{"compound": "Cd₂MgS₂Se", "space_group": "Imm2", "method": "HSE", "lattice constant a [Å]": 4.174, "lattice constant b [Å]": 4.185, "lattice constant c [Å]": 17.64}
{"compound": "two-layer pseudowollastonite (CaSiO₃)", "system": "chromium substituting for silicon (Cr_Si) (site 2 of 2), 1 out of 6", "method": "HSE", "lattice constant a [Å]": 11.94, "lattice constant b [Å]": 6.938, "lattice constant c [Å]": 10.54, "mean distance from the doped site to its 4 nearest neighbours [Å]": 1.751, "change in volume per atom [%]": 1.768}
{"compound": "HfRh2Co", "space_group": "P4/mmm", "method": "r²SCAN", "lattice constant a [Å]": 4.033, "lattice constant c [Å]": 3.618}
{"compound": "enargite (Cu₃AsS₄)", "system": "tungsten substituting for arsenic (W_As), 1 out of 4", "method": "r²SCAN", "lattice constant a [Å]": 7.422, "lattice constant b [Å]": 6.408, "lattice constant c [Å]": 6.150, "mean distance from the doped site to its 4 nearest neighbours [Å]": 2.241, "change in volume per atom [%]": 1.017}
{"compound": "TiMgSiO₅", "space_group": "P1", "system": "bismuth substituting for magnesium (Bi_Mg) (site 2 of 2), 1 out of 4", "method": "GGA-PBEsol", "lattice constant a [Å]": 5.232, "lattice constant b [Å]": 5.474, "lattice constant c [Å]": 7.056, "mean distance from the doped site to its 5 nearest neighbours [Å]": 2.388, "change in volume per atom [%]": 4.787}
{"compound": "LaMo6Se8", "space_group": "R-3", "system": "Br substituting for Se (4-fold site), 1 in 16", "method": "r²SCAN", "lattice constant a [Å]": 9.630, "lattice constant c [Å]": 12.03, "mean distance from the doped site to its 4 nearest neighbours [Å]": 2.730, "change in volume per atom [%]": 1.080}
{"compound": "InBa₃O", "space_group": "Pm3̄m", "system": "nitrogen substituting for oxygen (N_O), with 12.5% nitrogen", "method": "r²SCAN", "lattice constant a [Å]": 5.516, "mean distance from the doped site to its 6 nearest neighbours [Å]": 2.714, "change in volume per atom [%]": 0.645}
{"compound": "ordered In₀.₄Ga₀.₆Sb", "space_group": "F222", "system": "tin substituting for antimony (Sn_Sb) (next to 4 Ga and 2 Sb), 1 out of 15", "method": "r²SCAN", "lattice constant a [Å]": 3.170, "lattice constant b [Å]": 7.938, "lattice constant c [Å]": 39.89, "mean distance from the doped site to its 6 nearest neighbours [Å]": 2.944, "change in volume per atom [%]": -0.095}
{"compound": "Al3NPAs", "space_group": "P1", "system": "O substituting for N (site 2 of 2), 1 in 4", "method": "r²SCAN", "lattice constant a [Å]": 3.872, "lattice constant b [Å]": 5.952, "lattice constant c [Å]": 9.540, "mean distance from the doped site to its 4 nearest neighbours [Å]": 2.190, "change in volume per atom [%]": 4.388}
{"compound": "Zr3Ta3Al2C4", "space_group": "P3m1", "method": "GGA-PBEsol", "lattice constant a [Å]": 3.190, "lattice constant c [Å]": 19.28}
{"compound": "NiRh₄", "space_group": "I4/m", "method": "r²SCAN", "lattice constant a [Å]": 5.926, "lattice constant c [Å]": 3.741}
{"compound": "La2W2O9", "space_group": "P-1", "system": "As substituting for W (5-fold site), 1 in 4", "method": "HSE", "lattice constant a [Å]": 7.040, "lattice constant b [Å]": 7.241, "lattice constant c [Å]": 7.258, "mean distance from the doped site to its 5 nearest neighbours [Å]": 1.773, "change in volume per atom [%]": -2.086}
{"compound": "AuRhNb₆", "space_group": "Pm3̄", "system": "cadmium substituting for gold (Cd_Au), 1 out of 4", "method": "r²SCAN", "lattice constant a [Å]": 5.189, "mean distance from the doped site to its 12 nearest neighbours [Å]": 2.922, "change in volume per atom [%]": 0.379}
{"compound": "V₂Sc₂O₇", "space_group": "C2/m", "system": "sulfur substituting for oxygen (S_O) (2-fold site), with 7.14% sulfur", "method": "r²SCAN", "lattice constant a [Å]": 6.658, "lattice constant b [Å]": 8.806, "lattice constant c [Å]": 5.122, "mean distance from the doped site to its 2 nearest neighbours [Å]": 2.359, "change in volume per atom [%]": 4.631}
{"compound": "CuCa₄", "space_group": "P1̄", "method": "r²SCAN", "lattice constant a [Å]": 6.335, "lattice constant b [Å]": 7.511, "lattice constant c [Å]": 8.528}
{"compound": "Al₃PAsSb", "space_group": "C222", "system": "nitrogen substituting for arsenic (N_As), with 25% nitrogen", "method": "HSE", "lattice constant a [Å]": 5.677, "lattice constant b [Å]": 16.80, "lattice constant c [Å]": 5.675, "mean distance from the doped site to its 4 nearest neighbours [Å]": 2.023, "change in volume per atom [%]": -6.127}
{"compound": "NbS", "space_group": "P-3m1", "system": "Co substituting for Nb, 1 in 18", "method": "r²SCAN", "lattice constant a [Å]": 3.296, "lattice constant c [Å]": 6.612, "mean distance from the doped site to its 6 nearest neighbours [Å]": 2.490, "change in volume per atom [%]": -0.197}
{"compound": "TlSe-type InGaTe2", "space_group": "I4/mcm", "system": "Be substituting for Ga, 1 in 8", "method": "r²SCAN", "lattice constant a [Å]": 8.404, "lattice constant c [Å]": 6.792, "mean distance from the doped site to its 4 nearest neighbours [Å]": 2.517, "change in volume per atom [%]": -3.162}
{"compound": "Ga₃NiSr", "space_group": "I4mm", "method": "r²SCAN", "lattice constant a [Å]": 4.292, "lattice constant c [Å]": 10.37, "density [g/cm³]": 6.179, "mean distance to the nearest neighbour [Å]": 2.570, "shortest distance between two atoms [Å]": 2.404}
{"compound": "LaIrSiN", "space_group": "P4/nmm", "system": "Al substituting for Si, 1 in 8", "method": "r²SCAN", "lattice constant a [Å]": 4.030, "lattice constant c [Å]": 8.224, "mean distance from the doped site to its nearest neighbour [Å]": 1.841, "change in volume per atom [%]": 0.709}
{"compound": "Ta2NbSbO10", "space_group": "Cm", "method": "GGA-PBEsol", "lattice constant a [Å]": 7.721, "lattice constant b [Å]": 7.682, "lattice constant c [Å]": 6.827}
{"compound": "Cs2PbTe2", "space_group": "C2/c", "system": "In substituting for Pb, 1 in 6", "method": "r²SCAN", "lattice constant a [Å]": 11.39, "lattice constant b [Å]": 15.76, "lattice constant c [Å]": 7.860, "mean distance from the doped site to its 4 nearest neighbours [Å]": 3.049, "change in volume per atom [%]": -0.785}
{"compound": "Al₄Mo", "space_group": "Cm", "system": "platinum substituting for molybdenum (Pt_Mo) (10-fold site), 1 out of 6", "method": "r²SCAN", "lattice constant a [Å]": 5.231, "lattice constant b [Å]": 17.68, "lattice constant c [Å]": 5.160, "mean distance from the doped site to its 10 nearest neighbours [Å]": 2.698, "change in volume per atom [%]": -0.994}
{"compound": "NbZr₂CN₂", "space_group": "P3̄m1", "method": "r²SCAN", "lattice constant a [Å]": 3.237, "lattice constant c [Å]": 7.871}